Calculated properties

ωB97M-V//r²SCAN+rVV10 run on dehydrated a-SiO2 (1.4 free OH nm⁻², strained and exposed Si), reaction BCl3 → BCl2* + Cl*, cell footprint 1.45 nm² (remark: not checked against measurements; one patch of a glass that a learned potential made; the slab has a lower form) finished: adsorbed-product state energy with respect to the isolated reactants = -2.02 eV
r²SCAN run on Sc adatom on Al-terminated L12 Al3Sc(210), lowest-energy termination, no surface reconstruction (remark: this method missed its lab check on pure metals' adatoms; a lower path may exist; uses lower magnetic states in which it wasn't relaxed; this ideal face wouldn't be stable in equilibrium) finished: migration barrier perpendicular to [001] = 2.12 eV
r²SCAN+rVV10 run on SiCl4 adsorbed on bare RuAl(110), coverage 1.00 per nm², intact (remark: this method missed its lab check; at best metastable, as a reacted form is lower in r2SCAN+rVV10) finished: electronic adsorption energy ΔE_ads, exothermic negative = -0.87 eV
r²SCAN on r²SCAN+rVV10 geometries run on Ru(0001) slab with an ordered (2×2) overlayer of O adatoms in threefold hcp positions (¼ monolayer), surface Ru atom (bonded to O and 9 Ru, and to N of the adsorbate; 1.0 Å below the adsorbate-free surface's top heavy atom; one of 2 alike) beside the adsorbed product of the step Hf(NMe2)4 → Hf(NMe2)3* + NMe2*, at a coverage of 0.99/nm² (remark: the product may have lower forms) finished: ground-state q_Bader(Ru) = 0.34 e, Bader charge on Ru in the core-hole state, including the charge of the hole = 0.04 e, initial-state Ru 3d5/2 CLS range over like atoms (max − min) = 0.08 eV
optB88-vdW//r²SCAN+rVV10 run on a-HfO2 with a surface OH coverage of 6.7 per nm², reaction [C6H6N]* + MoO2Cl2 → Cl* + [C6H6N]MoO2Cl at a full inhibitor layer of aniline (bound by aniline + OH* → C6H6N* + H2O; 4.2 per nm²), less one molecule per cell,, cell footprint 1.19 nm² (remark: not checked against measurements; in the adsorbed product the ligand only bridges to the surface; one patch of a glass that a learned potential made) finished: adsorbed-product state energy with respect to the isolated reactants = -0.39 eV
r²SCAN+rVV10 on rescaled PBEsol geometries run on hexagonal cobalt (P6_3/mmc), brittle cleavage on a (0001) plane containing an interstitial hydrogen layer, 1 H per 3 primitive in-plane unit cells (planar density 6.37 × 10¹⁴ cm⁻²), electrically neutral cell, fracture plane between layers initially 1.98 Å apart (remark: not checked against measurements) finished: W_sep(with H) − W_sep(pure) per H atom for rigid cleavage = -0.74 eV, σ_max of the rigid traction–separation curve (estimated at the PBEsol peak position) = 33.3 GPa, relative shift of the maximum traction from the pure-crystal value, estimated at the opening of maximum traction in PBEsol = -9.1 %
LAK with a full core hole on r²SCAN geometries run on amorphous InGaZnO4, O atom (of a hydroxyl; neighbours Ga at 1.90 Å (which has 4 O), In at 2.17 Å (5 O); H at 0.981 Å; 0.98 Å from the defect) at interstitial H (charge +1; as a hydroxyl; nearest metals Ga at 2.5 Å, Ga at 2.6 Å, In at 2.6 Å, Ga at 2.9 Å and Zn at 3.1 Å), broadening of 1 eV, energy axis shifted so the ZnO peak matches experiment (remark: such values missed their lab check; a learned potential made the glass) finished: X-ray absorption onset E_onset at the O K edge (0.25 Mb criterion) = 533.91 eV, center of mass of the O K-edge XAS spectrum between 528 and 548 eV = 539.23 eV, E_peak of the O K-edge absorption (single peak) = 537.0 eV
RPBE//rev-vdW-DF2 run on the reaction SiCl* → Cl* + Si* on Mo(110) (remark: not checked against measurements) finished: reaction energy with each species adsorbed separately = -0.49 eV